Simulation summary

Task: estimate the RPBE//rev-vdW-DF2 result for HCOO* on CH₂CHCH₂-precovered Rh(111), 3.0 CH₂CHCH₂ nm⁻² (periodic surface cell of 1.01 square nanometres) (remark: the same calculation in rev-vdW-DF2 missed its lab check on clean surfaces).
Answer: formation energy w.r.t. H₂O(g) + CH₄(g) + H₂(g) 2.27 eV and change in adsorption energy relative to the clean surface (positive = weaker binding) 0.27 eV

Q: What does optB88-vdW//rev-vdW-DF2 give for Al(acac) adsorbed on Mo(110) (acac: acetylacetonate) (remark: the same calculation in rev-vdW-DF2 missed its lab check)?
A: The ΔEf [Al(s), CH₄(g), H₂O(g), H₂(g) reference] is 1.36 eV.

Q: What does r2SCAN+rVV10//rev-vdW-DF2 give for Ru(101̄1) with adsorbed CH₃CNCH₃ (remark: the same calculation in rev-vdW-DF2 missed its lab check)?
A: The formation energy w.r.t. CH₄(g) + NH₃(g) + H₂(g) is 1.46 eV.

Q: What does RPBE//rev-vdW-DF2 give for Ir(111) with adsorbed CHCHC (remark: the same calculation in rev-vdW-DF2 missed its lab check)?
A: The formation energy relative to CH₄(g) and H₂(g) is 4.02 eV.

Q: What does DD-PBE0 give for the O-site F dopant in amorphous InGaZnO (In/Ga/Zn = 1/2/1) (EF = E_CBM, chemical potentials from ½F₂ and ½O₂, O site with bonds of 1.99 Å to Zn, 2.16 and 2.23 Å to In and 2.18 Å to Ga before substitution) (remark: a learned potential made the glass; not checked against measurements; one site in one model)?
A: The formation energy in charge state +1 is -0.63 eV.

Q: What does optB88-vdW//rev-vdW-DF2 give for adsorbed NH₂ on Co/Si-terminated CoSi(100) (remark: the same calculation in rev-vdW-DF2 missed its lab check)?
A: The formation energy relative to NH₃(g) and H₂(g) is -0.96 eV.

Task: estimate the r2SCAN meta-GGA result for low-density amorphous InGaZnO₄ (5.24 g/cm³) containing one interstitial O₂ molecule (at a void-edge site hosting molecular O₂ (S = 1) at q = 0, neither O coordinated to a metal, EF = EC, O₂ gas reference) (remark: a learned potential made the glass; not checked against measurements, and a related check on crystals missed; without dispersion; one site in one model; includes a lasting rearrangement of the glass).
Answer: formation energy in charge state -1 -0.37 eV

Task: estimate the HISS result for a single H substituting for one O in amorphous In–Zn oxide of composition In:Zn = 1:5 (mean over sites, EF = E_CBM, vs. ½O₂ and ½H₂) (remark: a learned potential made the glass; not checked against measurements).
Answer: formation energy in charge state +1 3.34 eV

Q: What does r2SCAN+rVV10//rev-vdW-DF2 give for cyclo[CH₂CH₂CHCHCH₂CHCHCH] on the Al termination of θ-CuAl₂(001) (remark: the same calculation in rev-vdW-DF2 missed its lab check)?
A: The formation energy relative to CH₄(g) and H₂(g) is 8.17 eV.

Q: What does HISS give for hydrogen interstitial in a-In₂O₃ (site mean, EF set to the CBM, μ = ½E(H₂)) (remark: a learned potential made the glass; not checked against measurements)?
A: The formation energy in charge state +1 is -1.06 eV and the q = -1 formation energy (hydride-only data for q = -1) is 1.11 eV.

Q: What does HSE06 hybrid DFT give for N on O's site in amorphous Ga-Zn oxide (Ga:Zn = 2:1) (at an O site originally bonded to Ga at 1.84 Å, Ga at 1.88 Å, Zn at 1.96 Å, Fermi level at the conduction band minimum, against ½N2 and ½O2) (remark: a learned potential made the glass; not checked against measurements, and a related check on crystals missed; one site in one model)?
A: The formation energy in charge state +1 is 6.37 eV and the formation energy in charge state -1 is 3.09 eV.

Q: What does HSE06 hybrid DFT give for substitutional hydrogen on an oxygen site, H_O, in amorphous indium gallium zinc oxide (In:Ga:Zn = 2:3:1) (site-averaged, N = 7, first shell 1 In + 2 Ga, EC − EF = 0, w.r.t. ½O₂ and ½H₂) (remark: a learned potential made the glass; not checked against measurements)?
A: The formation energy in charge state +1 is 3.31 eV.

Q: What does optB88-vdW//rev-vdW-DF2 give for H* on Si-precovered, Ni/Si-terminated NiSi(111) (10.4 Si*/nm²) (periodic surface cell of 1.16 square nanometres) (remark: the same calculation in rev-vdW-DF2 missed its lab check on clean surfaces)?
A: The E_f [reference species: H₂(g)] is -0.68 eV and the change in adsorption energy relative to the clean surface (positive = weaker binding) is -0.07 eV.

Q: What does rev-vdW-DF2 give for Mo(NH)I₂/β-Mo₂N(001) (mixed Mo/N termination) (remark: this method missed its lab check; the program warned about an electronic state; some starts fell apart, so it may be short-lived)?
A: The ΔEf [Mo(s), HI(g), NH₃(g), H₂(g) reference] is -3.99 eV.

Q: What does r2SCAN+rVV10//rev-vdW-DF2 give for Pt(111) with adsorbed CHNH (remark: the same calculation in rev-vdW-DF2 missed its lab check)?
A: The formation energy w.r.t. CH₄(g) + NH₃(g) + H₂(g) is 1.14 eV.

Task: estimate the DD-PBE0 result for Cl on O's site in amorphous In-Ga-Zn oxide (In:Ga:Zn = 3:2:1) (mean over sites, Fermi level at the conduction band minimum, against ½Cl2 and ½O2) (remark: a learned potential made the glass; not checked against measurements).
Answer: formation energy in charge state +1 2.11 eV

Task: estimate the HISS result for a Ge vacancy near the interface of SiO2 on relaxed Si0.75Ge0.25(001) (7.9 Å into the Si0.75Ge0.25 from interface 1, at a site bonded to 1 Ge + 3 Si, Fermi level at the VBM of Si0.75Ge0.25, against Ge) (remark: one site in one model; not checked against measurements).
Answer: defect formation energy in charge state +2 4.42 eV, defect formation energy in charge state +1 4.20 eV, defect formation energy in charge state 0 4.56 eV, defect formation energy in charge state -1 5.09 eV and defect formation energy in charge state -3 7.90 eV

Task: estimate the r2SCAN+rVV10//rev-vdW-DF2 result for adsorbed BC on Al/Ir-terminated IrAl(110) (remark: the same calculation in rev-vdW-DF2 missed its lab check).
Answer: formation energy w.r.t. BH₃(g) + CH₄(g) + H₂(g) 1.28 eV

Q: What does rev-vdW-DF2 give for SiH₂Br on the Si-terminated C49-TiSi₂(021) surface (a < c < b) (remark: this method missed its lab check)?
A: The formation energy w.r.t. SiH₄(g) + HBr(g) + H₂(g) is -1.77 eV.

Q: What does rev-vdW-DF2 give for Ni(111) with adsorbed CH₃NC(CH₃)(O)NCH₃ (remark: this method missed its lab check)?
A: The formation energy relative to CH₄(g), NH₃(g), H₂O(g) and H₂(g) is 4.41 eV.

Task: estimate the HSE06 hybrid DFT result for a V_O filled by two H in amorphous In-Ga-Zn-O, In:Ga:Zn = 4:1:1 (mean over sites, EF = E_CBM, vs. ½O₂ and ½H₂) (remark: a learned potential made the glass; not checked against measurements).
Answer: formation energy in charge state +2 1.97 eV and formation energy in charge state 0 3.88 eV

Task: estimate the RPBE//rev-vdW-DF2 result for Al(acac)(CH₃) on the Al/Co-terminated CoAl(110) surface (acac: acetylacetonate) (remark: the same calculation in rev-vdW-DF2 missed its lab check; the program warned about an electronic state).
Answer: ΔEf [Al(s), CH₄(g), H₂O(g), H₂(g) reference] 5.09 eV

Q: What does RPBE//rev-vdW-DF2 give for W(110) with adsorbed W(CO)₄ (remark: the same calculation in rev-vdW-DF2 missed its lab check)?
A: The ΔEf [W(s), CH₄(g), H₂O(g), H₂(g) reference] is 5.95 eV.

Task: estimate the DD-PBE0 result for an interstitially incorporated O₂ molecule in amorphous indium-gallium oxide (In:Ga molar ratio of 1:5) (void-adjacent site, q = 0 geometry: triplet O₂, no metal bond on one O, d(O–Ga) = 2.34 Å for the other, EF = E_CBM, referenced to gas-phase O₂) (remark: a learned potential made the glass; not checked against measurements, and a related check on crystals missed; without dispersion; one site in one model).
Answer: formation energy in charge state 0 1.20 eV, formation energy in charge state -1 -0.76 eV and formation energy in charge state -2 -1.94 eV

Q: What does r2SCAN meta-GGA give for the F_O defect in a-In-Ga-O (In/Ga = 2/1) (in place of an O atom that was bonded to Ga at 1.87 and 1.92 Å and In at 2.24 Å, Fermi level at the bottom of the conduction band, with 1/2 F₂ and 1/2 O₂ as references) (remark: a learned potential made the glass; not checked against measurements; one site in one model; may include the glass's own relaxation; in a larger cell the conduction band may take its electrons; includes a lasting rearrangement of the glass)?
A: The formation energy in charge state -1 is 0.22 eV.

Q: What does r2SCAN meta-GGA give for a silicon vacancy near the interface between SiO₂ and Si(001) in model 3 (on the Si side, 2.0 Å from interface 2, site with 4 Si nearest neighbors, Fermi level at the Si valence band maximum, Si reservoir) (remark: one site in one model; the defect moves or rebonds away from this site; includes a wider rearrangement of the stack; not checked against measurements)?
A: The defect formation energy in charge state -2 is 4.61 eV.

Q: What does RPBE//rev-vdW-DF2 give for Hf(N(CH3)2)2(NH2) adsorbed on Hf/N-terminated HfN(100) (remark: the same calculation in rev-vdW-DF2 missed its lab check; the program warned about an electronic state)?
A: The ΔEf [Hf(s), CH₄(g), NH₃(g), H₂(g) reference] is 2.92 eV.